At the r²SCAN level, an O atom (bonded to 2 In and 1 Ga; 2.85 Å from the defect) at an O vacancy (charge 0; the missing O was bonded to 3 In and 1 Zn; nearest metals In at 1.8 Å, Zn at 1.8 Å, In at 2.5 Å, In at 3.1 Å and Zn at 3.6 Å) in amorphous In-Ga-Zn-O (In:Ga:Zn = 4:2:3) (remark: such values missed their lab check; a learned potential made the glass) shows a ¹⁷O C_Q of 4.31 MHz and a η (EFG) of 0.18.
According to HSE06 on r²SCAN geometries, an O atom (bonded to 1 In, 1 Ga and 1 Zn; 2.86 Å from the defect) at an O vacancy holding one H (charge -1; as H on metal; the missing O was bonded to 3 In; nearest metals In at 1.9 Å, In at 1.9 Å, In at 2.0 Å, Zn at 2.9 Å and Ga at 3.5 Å) in a-InGaZnO₄ model prepared by cooling at 3 K/ps (remark: such values missed their lab check; a learned potential made the glass; metals trap two of the electrons, and in HSE06 such forms are almost never as stable as charge +1; includes a lasting rearrangement of the glass) has a ¹⁷O C_Q of 5.20 MHz.
At the LAK on r²SCAN geometries level, an O atom (bonded to 2 Ga and 2 Zn; 3.00 Å from the defect) at an O vacancy holding one H (charge -1; as H on metal; the missing O was bonded to 2 Ga and 2 Zn; nearest metals Ga at 1.8 Å, Ga at 2.2 Å, Zn at 2.4 Å, Zn at 2.6 Å and Zn at 2.9 Å) in amorphous In-Ga-Zn-O (In:Ga:Zn = 1:3:6) (remark: such values missed their lab check; a learned potential made the glass; metals trap two of the electrons, and in HSE06 such forms are almost never as stable as charge +1) shows a ¹⁷O C_Q of 2.75 MHz.
According to HSE06 on r²SCAN geometries, an O atom (bonded to 3 Ga at 1.81 to 1.93 Å) in amorphous gallium zinc oxide with an atomic Ga:Zn ratio of 1:1 (pristine structure from quench run 1) (remark: such values missed their lab check; a learned potential made the glass) has a ¹⁷O C_Q of 5.49 MHz.
At the r²SCAN with semicore states level, an O atom (bonded to 1 In, 1 Ga and 1 Zn at 1.83 to 2.12 Å) in amorphous In-Ga-Zn-O (In:Ga:Zn = 2:1:1) (pristine structure from quench run 5) (remark: such values missed their lab check; a learned potential made the glass) shows a ¹⁷O C_Q of 4.18 MHz.
At the HSE06 on r²SCAN geometries level, an O atom (bonded to 2 In and 1 Ga; 3.94 Å from the defect) at an O vacancy holding one H (charge -1; as H on metal; the missing O was bonded to 2 In and 2 Zn; nearest metals Zn at 1.8 Å, In at 2.0 Å, Zn at 2.3 Å, In at 2.7 Å and In at 3.7 Å) in amorphous In-Ga-Zn oxide (In:Ga:Zn = 5:1:6) (remark: such values missed their lab check; a learned potential made the glass; it may ionize in a larger cell; metals trap two of the electrons, and in HSE06 such forms are almost never as stable as charge +1) shows a ¹⁷O C_Q of 3.58 MHz.
According to LAK on r²SCAN geometries, an O atom (bonded to 1 In, 1 Ga and 2 Zn; 3.10 Å from the defect) at interstitial H (charge -1; as H on metal; nearest metals Zn at 1.6 Å, Zn at 1.9 Å, Zn at 2.1 Å, Zn at 2.3 Å and Zn at 3.0 Å) in amorphous In-Ga-Zn-O (In:Ga:Zn = 2:1:3) (remark: such values missed their lab check; a learned potential made the glass; usually not the lowest form at this charge) has a ¹⁷O C_Q of -1.15 MHz.
According to r²SCAN with semicore states, an O atom (bonded to 2 In, 1 Ga and 1 Zn at 1.98 to 2.22 Å) in amorphous In-Ga-Zn oxide (In:Ga:Zn = 2:2:1) (defect-free, quenched sample 6) (remark: such values missed their lab check; a learned potential made the glass) has a ¹⁷O C_Q of -2.44 MHz.
According to r²SCAN, an O atom (bonded to 2 Ga and 2 Zn at 1.90 to 2.15 Å) in amorphous gallium zinc oxide with an atomic Ga:Zn ratio of 1:5 (pristine structure from quench run 1) (remark: such values missed their lab check; a learned potential made the glass; the sign means little, as η is near 1) has a ¹⁷O C_Q of -2.75 MHz and a η (EFG) of 0.99.
At the LAK on r²SCAN geometries level, an O atom (bonded to 3 Ga; 3.12 Å from the defect) at interstitial H (charge -1; as a hydroxyl; nearest metals Ga at 2.4 Å, Zn at 2.7 Å, Ga at 2.9 Å, In at 3.1 Å and In at 3.2 Å) in amorphous In-Ga-Zn oxide (In:Ga:Zn = 1:3:2) (remark: such values missed their lab check; a learned potential made the glass; metals trap two of the electrons, and in HSE06 such forms are almost never as stable as charge +1; includes a lasting rearrangement of the glass) shows a ¹⁷O C_Q of 5.89 MHz.
At the HSE06 on r²SCAN geometries level, an O atom (neighbours Zn at 1.92 Å (which has 4 O), Zn at 1.94 Å (4 O), In at 2.01 Å (4 O); 3.12 Å from the defect) at an O vacancy (charge +2; the missing O was bonded to 3 In; nearest metals In at 2.5 Å, In at 2.5 Å, In at 2.5 Å, In at 3.3 Å and Zn at 3.4 Å) in amorphous In-Ga-Zn-O (In:Ga:Zn = 2:1:2) (remark: such values missed their lab check; a learned potential made the glass; includes a lasting rearrangement of the glass) shows a ¹⁷O C_Q of 6.35 MHz and a η (EFG) of 0.62.
According to HSE06 on r²SCAN geometries, an O atom (bonded to 1 In, 1 Ga and 1 Zn; 3.09 Å from the defect) at an O vacancy (charge 0; the missing O was bonded to 1 In, 1 Ga and 1 Zn; nearest metals In at 1.1 Å, Zn at 1.8 Å, Ga at 2.9 Å, Zn at 3.1 Å and Zn at 3.3 Å) in amorphous In-Ga-Zn-O (In:Ga:Zn = 1:1:4) (remark: such values missed their lab check; a learned potential made the glass) has a ¹⁷O C_Q of 4.53 MHz.
According to r²SCAN with semicore states, an O atom (bonded to 3 In and 1 Ga at 1.88 to 2.50 Å) in amorphous In-Ga oxide (In:Ga = 2:1) (defect-free, quenched sample 2) (remark: such values missed their lab check; a learned potential made the glass) has a ¹⁷O C_Q of -1.66 MHz.
At the LAK on r²SCAN geometries level, an O atom (neighbours Ga at 1.91 Å (which has 5 O), In at 2.12 Å (6 O), In at 2.13 Å (5 O); 2.78 Å from the defect) at an O vacancy (charge 0; the missing O was bonded to 1 In and 2 Ga; nearest metals In at 1.5 Å, Ga at 1.8 Å, Ga at 2.5 Å, Ga at 3.4 Å and Ga at 3.7 Å) in amorphous indium gallium oxide with an atomic In:Ga ratio of 1:5 (remark: such values missed their lab check; a learned potential made the glass) shows a ¹⁷O C_Q of 2.88 MHz and a η (EFG) of 0.77.
According to LAK on r²SCAN geometries, an O atom (bonded to 1 In and 2 Ga; 3.52 Å from the defect) at an O vacancy holding two H (charge +2; as one H on metal and a hydroxyl; the missing O was bonded to 1 In and 2 Ga; nearest metals Ga at 2.0 Å, In at 2.0 Å, Ga at 2.5 Å, Zn at 3.5 Å and Ga at 3.5 Å) in amorphous In-Ga-Zn-O (In:Ga:Zn = 2:3:1) (remark: such values missed their lab check; a learned potential made the glass) has a ¹⁷O C_Q of 3.29 MHz.